V_O carrying 2 extra H atoms near the amorphous Al2O3/orthorhombic Hf0.5Zr0.5O2(100) interface, 0.7 Å from interface 1 on the amorphous Al2O3 side / HSE06 (remark: one site in one model; a metastable level; this method missed its lab check) / thermodynamic transition level (+2/+1) with respect to the valence band maximum of orthorhombic Hf0.5Zr0.5O2: 5.00 eV / thermodynamic transition level (+1/0) with respect to the valence band maximum of orthorhombic Hf0.5Zr0.5O2: 2.68 eV
gold (Fm-3m), vacancy-mediated migration of Sc, Au-site substitutional–vacancy pair, vacancy also on the Au site / optB86b-vdW on r2SCAN geometries (remark: the same calculation in r2SCAN missed its lab check on differences between solutes) / activation energy for diffusion including vacancy formation, thermal equilibrium vacancies: 1.55 eV / activation energy for diffusion with a frozen-in vacancy concentration: 0.94 eV
amorphous In-Ga oxide (In:Ga = 2:1), O atom (bonded to 3 In and 1 Ga at 1.88 to 2.33 Å), defect-free, quenched sample 5 / LAK on r2SCAN geometries (remark: such values missed their lab check; a learned potential made the glass) / ¹⁷O NMR quadrupolar coupling parameter C_Q: 2.09 MHz
hydroxylated monoclinic HfO2(001), with 7.6 bridging OH per nm², band of the bend of OH bonded to two Hf and Mo (the lower in wavenumber of 2 such; one mode per cell) at the reacting site before the step O-H* + O-MoO2Cl* → (O)2MoO2* + HCl (earlier: MoO2Cl2 binds at O-H and loses Cl as HCl), 1.1 nm² cell / GGA-PBEsol (remark: not checked against measurements; less sure, as it couples to atoms that were held; rough, from few k-points) / integrated IR absorption intensity per cell, summed over both in-plane polarisations: 410 km/mol
Cu3Al (Pmmn), freestanding 0.84 nm thick membrane with (100) surface orientation, made, [001] transport at 300 K, 4 atomic layers, axes labelled so that a is shorter than b / RPBE on rescaled r2SCAN geometries (remark: not checked against measurements) / conductance per unit width in the ballistic limit: 9.56 G₀/nm / Sharvin conductance per unit cross section G_Sh/A: 0.865 ×10¹⁵ S/m² / ballistic G/A as a fraction of the bulk value: 0.924 / bulk-normalized conductivity (CRTA, same τ as bulk): 0.871
Ru(0001) surface with a (2×2) overlayer of O in hcp hollows at 0.25 ML coverage, band of the symmetric C-H stretch of CH3 bonded to Pt (2 modes per cell) at the reacting site after the step Pt(MeCp)Me3 → Pt(MeCp)Me2* + Me*, 1.0 nm² supercell / rev-vdW-DF2 (remark: not checked against measurements; the product may have lower forms) / absolute IR intensity A per cell (E-field perpendicular to the surface): 9.8 km/mol
Y/W co-substituted Pca2₁ HfO2 (Y on 12.5% of cation sites, W on 6.25% of cation sites), stress-free, Hf26Y4W2O64 SQS supercell, one configuration / HSE06 (remark: not checked against measurements) / unit-cell parameter a: 5.292 Å / cell length b: 5.067 Å / c: 5.092 Å
the reaction cyclo[C(CH2CH3)(Si)CHCHCHCH]* → (EtCp)* + Si* on Co/Si-terminated CoSi2(110) / rev-vdW-DF2 / r(C···Si) of the scissile bond in the transition structure: 2.60 Å / magnitude of the imaginary frequency at the transition state in the rigid-slab approximation: 115 cm⁻¹ / Bader charge on the adsorbate in the transition state (net): -0.33 e / ZPE difference between transition state and initial state: -0.06 eV
silicon, complex of Au on a lattice site and a vanadium interstitial, charge +1, spin 1/2, about C2v symmetry, nucleus: Si with 4 Si at 2.36 to 2.37 Å, 4.73 Å from the atom with the most spin, mean of 2 alike / HSE06 (remark: the ground state is unsure; may be spin-contaminated; the isotropic part lacks core polarization) / Si-29 contact hyperfine constant: 21.5 MHz / anisotropic HF interaction constant b for ²⁹Si (defined by A∥ = a + 2b): 4.26 MHz
the aqueous oxidation of the Si-Si bond of Si(SiH3)(OH)2-SiH3 (a cluster model of silicon) by Cl2, 3 further explicit waters, etchant at 1 mol/L, one-step oxidation / ωB97M-V/SMD//B3LYP-D4 (remark: this method missed its lab check) / Gibbs energy change ΔG for forming the prereaction complex from the separated reactants at 25 °C: 14.4 kJ mol⁻¹ / Gibbs free energy of activation from the separated reactants, 2 × Si–Cl formed, Si–Si and Cl–Cl broken, T = 25 °C: 68.9 kJ mol⁻¹ / Gibbs free energy of the product complex relative to the separated reactants at 25 °C: -408.7 kJ mol⁻¹
β-Si3N4(0001) with 6.0 NH2 and 6.0 NH per nm², band of the wag of NH2 bonded to Hf and Si (the 2nd highest in wavenumber of 3 such; one mode per cell) at the reacting site before the step N-HfCl3* + N2H4 → N-HfCl2(NHNH2)* + HCl (earlier: HfCl4 binds at N-H and loses Cl as HCl), 1.5 nm² cell / rev-vdW-DF2 (remark: not checked against measurements) / absolute IR intensity A per cell (E-field perpendicular to the surface): 22 km/mol
carbon (Fd-3m), Al–vacancy pair, charge -2, spin 1/2, about C2h symmetry, nucleus: C with 4 C at 1.52 to 1.55 Å, 1.52 Å from the atom with the most spin, mean of 4 alike / PBEsol on HSE06 geometries (remark: not a gapped ground state in this method) / A_iso(¹³C): -4.57 MHz / dipolar part of the ¹³C hyperfine interaction, (A∥ − A_iso)/2: 0.48 MHz / local spin population from Voronoi analysis: 0.001 electrons
amorphous multicomponent oxide with In, Ga and Zn cations in a mole ratio of 1:3:2, 11 O atoms (those within 4 Å of the defect) at interstitial H (charge -1; as H on metal; nearest metals In at 1.8 Å, In at 2.3 Å, Ga at 2.4 Å, Ga at 2.7 Å and Ga at 3.1 Å) / r²SCAN (remark: not checked against measurements; a learned potential made the glass; usually not the lowest form at this charge; includes a lasting rearrangement of the glass; without the cell's charged background, about 0.2 eV higher per unit of positive charge) / average initial-state O 1s BE shift vs. the same atoms in the defect-free cell: -0.05 eV
hafnium diboride (P6/mmm), interstitial F diffusion / RPBE on rescaled r2SCAN geometries (remark: not checked against measurements) / classical (001) in-plane migration barrier (no ZPE): 1.30 eV / activation energy for migration in the (001) plane including r2SCAN zero-point energy: 1.26 eV
interstitial H in amorphous In-Sn-Zn oxide (In:Sn:Zn = 4:1:1), 150-atom sample no. 3 / HISS + transition-state theory with r2SCAN prefactors (remark: a learned potential made the glass; the activation energy is too high, to judge by measurements on In-Ga-Zn oxides) / Arrhenius activation energy of the defect diffusivity (q = +1, 100–400 °C): 1.65 eV / log10 of the Arrhenius prefactor of the diffusivity in cm²/s for charge +1 between 100 and 400 °C: 0.5
isolated Mo_ad on Pt(111) with a 1/4 ML S adlayer / transition-state theory on r2SCAN+rVV10 (remark: not checked against measurements; a lower route may have been missed; the adatom is metastable, as it's lower once it enters or rearranges the surface; it has partly or wholly broken a bond of the surface; the program warned about an electronic state; the added element's arrangement is assumed; the prefactor is assumed, and may be tenfold off) / adatom hop rate per path along the easy diffusion direction at 25 °C: 830 s⁻¹ / adatom hop rate per path along the easy diffusion direction at 100 °C: 100000 s⁻¹ / adatom hop rate per path along the easy diffusion direction at 250 °C: 2.6e+07 s⁻¹ / adatom hop rate per path along the easy diffusion direction at 400 °C: 6e+08 s⁻¹